Computed values

compound; symmetry; system; functional; remark; bulk modulus [GPa]
Se1 Te5 Y4; No. 12; on the lattice of Y4STe5; MACE-MPA-0 (machine-learned potential); -; 33
Cs2 F6 Ru1; No. 164; -; SevenNet-l3i5 (machine-learned potential); -; 20
Y3Ru4Sb; R-3m; -; SevenNet-0 (machine-learned potential); -; 131
In2 Ru1; No. 140; on the lattice of RuSn2; r²SCAN; -; 73
B3 In1 N4; No. 38; -; GFN1-xTB (tight binding); doubtful: it relaxed to a cell whose proportions differ from the given one's by over 8%; 91
Cu1 H3 K1; No. 139; on the lattice of KAuH3; PET-OMat-S (machine-learned potential); -; 5
Mo5 Ni1; No. 65; -; EAM (force field); -; 213
Ca4 Ge3 Si1; No. 8; on the lattice of Sr4SiGe3; SevenNet-l3i5 (machine-learned potential); -; 18
Au2 V1 Zr3; No. 8; -; PET-MAD-S 1.6 (machine-learned potential); doubtful: it relaxed to a cell whose proportions differ from the given one's by over 8%; 114
Cs2 H4 Mg1; No. 139; -; HSE06; -; 15
Sr3Mg3In2Ga; P-62m; -; HSE06; -; 32
La2Rh4CoBi3; P-4m2; -; r²SCAN; -; 111
B2 In1 O6 Sc1; No. 148; -; PET-OMat-S (machine-learned potential); -; 151
In1 N1 V3; No. 63; -; MACE-MPA-0 (machine-learned potential); -; 157
ruthenium(VIII) oxide; No. 121; -; rev-vdW-DF2; -; 12
Mg1 Ni4 Zr1; No. 216; -; HSE06; -; 162
Ge1 Pd1 Ti1; No. 187; -; HSE06; -; 166
Al3 Co2 Ta1; No. 123; -; SevenNet-0 (machine-learned potential); -; 198
Al2 Fe1 Ir2 Mn1 Ta2; No. 115; -; r²SCAN; -; 244
Ag1 Al4 Co2 Ir1; No. 12; C2/m order; MACE-MPA-0 (machine-learned potential); -; 161
C5H6N2S5; No. 2; -; rVV10; -; 14
Be2 Cd2 S1 Se4 Zn1; No. 9; P1 order with 58% unlike pairs; PET-MAD-S 1.6 (machine-learned potential); -; 61
Ge7 La4 Ni6 Pt2 Si1; No. 121; -; SevenNet-0 (machine-learned potential); -; 117
Al3 Ru4 Ti1; No. 123; -; PET-OMat-S (machine-learned potential); -; 198
Cr3 Nb7; No. 12; -; SevenNet-l3i5 (machine-learned potential); doubtful: it relaxed to a cell whose proportions differ from the given one's by over 8%; 170
Sn4GePb3; P3m1; -; MACE-MPA-0 (machine-learned potential); -; 33
Ag1 Cu1 O3 P1; No. 7; -; PBEsol; -; 34
Cd1 Pd5; No. 12; -; PET-OMat-S (machine-learned potential); -; 142
Ir1 La1 Pd1; No. 74; -; PET-MAD-S 1.6 (machine-learned potential); -; 127
Cd4 Hg1 Se5; No. 82; -; PET-OMAD-S (machine-learned potential); -; 51
manganese(II) pyrovanadate; No. 15; -; PET-OMat-S (machine-learned potential); -; 59
Ag1 Ni1; No. 51; -; MACE-MPA-0 (machine-learned potential); -; 114